DFT results

Ga4SnS8 [R3m]
functional: HSEsol
V/N: 19.6 Å³ per atom

silver gallium aluminum sulfide (Ag₂GaAlS₄) [I4̄, No. 82], temperature: 300
functional: DFT-HSE06
lattice thermal conductivity (LTC) along the highest-LTC direction, HSE06-BTE, 300 K: 1.38 W/(m K)
directionally averaged lattice thermal conductivity κL of the isotopically pure crystal at room temperature from the HSE06 phonon BTE: 1.30 W/(m K)
four-phonon scattering rate normalized to the total rate for heat-carrying phonons at room temperature (BTE at the HSE06 level): 28.0 %
mean free path above which phonons carry half of the heat at room temperature (Boltzmann transport, HSE06): 40.6 nm
300 K lattice thermal conductivity (LTC) along a from the Peierls–Boltzmann equation using HSE06: 1.38 W/(m K)
κL along b at room temperature (BTE, HSE06): 1.38 W/(m K)

rhombohedral Al₄C₃
functional: DFT-r2SCAN
BTE-calculated LTC along the a axis at room temperature using r2SCAN: 28.53 W/(m K)
lattice thermal cond. κ_latt ∥ b (T = 300 K, r2SCAN, Boltzmann eq.): 28.53 W/(m K)
lattice thermal conductivity along the c axis at room temperature (BTE, r2SCAN): 28.29 W/(m K)
Λ50 at room temperature (phonon BTE, r2SCAN): 53.9 nm
average lattice thermal conductivity κL at room temperature without isotope scattering (Boltzmann transport equation, r2SCAN): 28.50 W/(m K)
r2SCAN BTE 4ph share of heat-carrying phonon scattering at room temperature: 4.0 %

yttrium silver sulfide (Y₂AgS) [Cmcm, No. 63]
functional: DFT-r2SCAN
net magnetic moment μ: 0.00 μB per atom